DFT results

With DFT (r2SCAN), we obtain for RbAgO in I4/mmm, no. 139 a net spin moment of 0.00 μ_B/atom.
Calculations on Cs3Te2Cl2 in I4/mmm with r2SCAN+rVV10 yield a net spin moment of 0.00 μ_B/atom.
With DFT (r2SCAN), we obtain for RbNa(IO$_{3}$)$_{2}$ in R3, no. 146 a net spin moment of 0.00 μ_B/atom.
With r2SCAN+rVV10, we obtain for Hg$_{2}$I$_{2}$ClF in Cm, no. 8 a net spin moment of 0.00 μ_B/atom.